DFT results

r2SCAN gives a non-bridging O with a dangling bond, bonded to one Si, near the SiO2/Si(001) interface of model 4 (7.4 Å into the a-SiO2 layer from interface 1, E_F at E_V(Si), reference: H2 molecules) (remark: one site in one model; not checked against measurements) a formation energy from the H-passivated site (charge -1) of 2.88 eV.